At the r2SCAN+rVV10 level, Janus SnSeS (P3m1) shows a computed Kane energy of the transition across the least direct gap of 0.33 eV and a computed height of the onset of absorption above the band gap of 0.56 eV.
At the r2SCAN+rVV10 level, TcOF₅ (Pna2₁) shows a computed Kane energy of the transition across the least direct gap of 0.01 eV.